Computed values

- Fe3Pt, film, in (111) orientation,, thickness ~8 Å, Pd replacing the outermost Pt atoms: r²SCAN (remark: doubtful) degree of spin polarisation around EF -70.97 %
- Cd2HgSeTe2 (P3m1), neutral Se vacancy, 24-atom cell: r²SCAN mean outward displacement of first-shell atoms from the defect site -0.048 Å, greatest distance moved by any host atom 0.790 Å
- Fe7Ru (Im-3m), neutral Fe-on-Ru antisite, 32-atom cell: PBEsol near-Fermi-level density of states (DOS, window half-width ≈ 0.4 eV) 0.954 states/eV per atom, degree of spin polarisation around EF 30.93 %, total magnetization of the cell 67.7 Bohr magnetons, largest on-site spin moment 2.336 Bohr magnetons
- AlGa2InO6 (R3), neutral In-site vacancy (V_In), 40-site supercell: PBE total magnetization of the cell 3 Bohr magnetons, largest on-site spin moment 0.452 Bohr magnetons
- SnGeSi2O8 (P1): PBE density 2.830 g/cc, mean NN distance 1.699 Å, cell parameter a 5.146 Å, lattice parameter b 7.003 Å, length of lattice vector c 7.063 Å, average distance from Sn to its 4 nearest neighbors 1.954 Å
- AsNb2P(010) surface (Pc), 9.6-Å-thick slab: PBEsol work function Φ 3.9 eV
- PtTe (R-3m), P dopant on a Te site (P_Te), +1% biaxial strain in the (0001) plane, 1/14 doping: PBEsol near-Fermi-level density of states (DOS, window half-width ≈ 0.4 eV) 0.454 states/eV per atom
- Ba2CLi2S (P-6m2): PBEsol V/N 21 Å³/atom
- InSn (C2/m): PBEsol formation energy from the elements 0.0 eV atom⁻¹
- Cd2SSe(11-20) surface (R3m), 6.3-Å-thick slab: HSE06@PBE calculated E_gap 2.5 eV
- sodium yttrium sulfide (NaYS2) (R-3m), (11-20) surface plane, 8.0-Å-thick slab: PBE0@PBE ionization potential (IP) 6.1 eV
- CsKF2 (P4/mmm): PET-MAD-S 1.6 (machine-learned potential) V/N 24 Å³/atom